Calculated properties

1. gaseous Se(NH2)(OtBu), name: amido(tert-butoxo)selenium: binary-encounter-Bethe (BEB) theory on G0W0 levels//ωB97X-D3(BJ) (remark: this method missed its lab check) maximum total electron ionization cross section σ_max 20.4 Å²
2. InGaZnO4 (R3m) with Sr on 11.1% of the Zn sites (1.4×10²¹ cm⁻³), crystal with Ga and Zn in separate layers, periodic array of neutral dopants, at the undoped r2SCAN lattice, no spin-orbit coupling: HSE06 on r2SCAN geometries (remark: not checked against measurements) electron–dopant coupling strength (RMS matrix element × cell volume, Δk = 0.73 Å⁻¹, 1.51 eV from the CB edge) 20 eV Å³
3. amorphous In-Ga oxide (In:Ga = 1:1), metal with a share of the trapped electrons at an O vacancy (charge 0): HSE06 ΔSCF on r2SCAN geometries (remark: not checked against measurements; a learned potential made the glass; some sites may ionize in a larger cell; some sites aren't minima in HSE06; some sites include a lasting rearrangement of the glass) Ga 2p binding energy minus its mean value in the defect-free film (averaged over 30 Ga sites) -0.49 eV, ΔEB(Ga 2p) relative to the Ga average in the defect-free film (minimum of 30 Ga sites) -1.11 eV, Ga 2p BE shift vs. the defect-free film's Ga mean (highest of 30 sites occupied by Ga) -0.11 eV, dispersion (1 s.d.) of gallium 2p core-level shifts among the 30 such sites occupied by gallium 0.25 eV, mean Ga 2p core-level binding-energy shift over the 24 sites bonded to 3 O (relative to the Ga mean in the defect-free film) -0.47 eV, mean Ga 2p core-level binding-energy shift over the 6 sites bonded to 4 O (relative to the Ga mean in the defect-free film) -0.55 eV
4. O vacancy with one H inside, in amorphous InSnO (cation ratio In:Sn = 1:1), site-averaged: DD-PBE0 + transition-state theory with r2SCAN prefactors (remark: a learned potential made the glass; not checked against measurements) log10 of the hop rate (s⁻¹) for the lowest-barrier jump of metal-bound H to form a hydroxyl, charge state +1, 100 °C 2.7, log10 of the hop rate (s⁻¹) for the lowest-barrier jump of metal-bound H to form a hydroxyl, charge state +1, 250 °C 5.7, log10 of the hop rate (s⁻¹) for the lowest-barrier jump of metal-bound H to form a hydroxyl, charge state +1, 400 °C 7.4
5. Zn substituting for Al at the Σ3 (111)[1-10] symmetric tilt grain boundary in RhAl with the CsCl structure, one impurity atom per 0.61 nm²: r2SCAN (remark: not checked against measurements; the fracture surfaces are metastable) Rice-Wang embrittlement energy per solute atom, signed negative for embrittlers and positive for cohesion enhancers, solute at its lowest-energy site on either fracture surface 0.12 eV, segregation-induced change in ideal work of fracture per unit area, solute at its most stable site on either fracture surface 0.03 J/m2, FS segregation energy of the solute from a substitutional site in bulk RhAl, minimum-energy site on either fracture surface (negative = bound) -0.01 eV
6. single Nb atom on suspended single-layer 1T-SnS2 with one V_S in the top face: r2SCAN+rVV10 (remark: this method missed its lab check; may not be converged) saddle-point energy for passing through, measured from the free-atom limit -5.29 eV, energy of the penetration transition state referenced to bulk Nb 1.48 eV, energy change from an adatom on the pristine sheet to the transition state for crossing the sheet 0.14 eV
7. α-cristobalite SiO2(101) with 4.9 single silanols per nm², O atom (in C4H13N2O3Si; bonded to 2 O) of the adsorbed product of the step O-SiH(NMe2)2* + O3 → O-Si(NMe2)2(OOOH)* (earlier: SiH(NMe2)3 binds at O-H and loses NMe2 as HNMe2), coverage 0.61 per nm²: HSE06 ΔSCF on r2SCAN+rVV10 geometries (remark: its lab check passed, but had no case like this; the product may have lower forms; less sure, as electrons probably drifted into a level that the hole pulls down) binding energy Eb of the oxygen 1s level with respect to the vacuum level of the surface without adsorbates (calibrated to one measured line) 540.95 eV, oxygen 1s core-electron binding energy shift (ΔCEBE) from the same level in the substrate 3.00 eV
8. pristine Rh(111), band of the O-C stretch of CH3 bonded to O (one mode per cell) at the reacting site before the step OMe* → O* + CH3* (earlier: OMe is adsorbed alone), supercell cross-section 1.0 nm²: PBEsol (remark: such values missed their lab check in r2SCAN+rVV10) harmonic frequency 1010 cm^-1
9. As-vacancy defect close to the Al2O3-on-GaAs(001) interface (GaAs termination: Ga), 4.7 Å deep in GaAs, measured from interface 1 (upper cation-terminated (001) face of GaAs against Al2O3), 4 Ga neighbours: HSE06 (remark: one site in one model; the defect moves or rebonds away from this site; this method missed its lab check) effective U for charge state -1 0.48 eV, effective U for charge state -2 -0.44 eV
10. MgO (Fm-3m), Al on Mg's site next to a vacancy of Mg, in its lowest form at each charge: HSE06 (remark: the supercell may bias an open shell's anisotropy; not checked against measurements) E_f(strained) − E_f(unstrained) for q = +1 at EF = E_VBM, hydrostatic ΔV/V0 = -1.5% -36 meV, E_f(strained) − E_f(unstrained) for q = +1 at EF = E_VBM, hydrostatic ΔV/V0 = +1.5% 27 meV, change in defect formation energy at -2% biaxial strain in the (001) plane, most favorable orientation, charge state +1, Fermi level at the VBM -75 meV, change in defect formation energy at +2% biaxial strain in the (001) plane, most favorable orientation, charge state +1, Fermi level at the VBM 8 meV, E_form(ε = -1%) − E_form(ε = 0), uniaxial σ ∥ [110], q = +1, EF = EV, lowest-energy orientation 2 meV, E_form(ε = +1%) − E_form(ε = 0), uniaxial σ ∥ [110], q = +1, EF = EV, lowest-energy orientation 31 meV
11. interstitial Ni in amorphous Al3O3N, charge state q = 0, arithmetic mean over cells: HSE06 on r2SCAN geometries (remark: not checked against measurements; a learned potential made the glass; a lower path may be missing) migration energy barrier to a distance of 10 Å, referenced to the lowest site 2.22 eV
12. F on O's site in amorphous InGaZnO4, at an O site originally bonded to Ga at 1.84 Å, Ga at 1.88 Å, Zn at 2.03 Å: HSE06 (relaxed in HSE06) (remark: a learned potential made the glass; not checked against measurements; one site in one model; one of its charges may have a lower form; includes a lasting rearrangement of the glass) transition level ε(+/−) measured down from the CBM -1.18 eV